Calculated properties

YNiAl (P-62m, #189) | r²SCAN+rVV10 | atomic volume 17.9 A^3/atom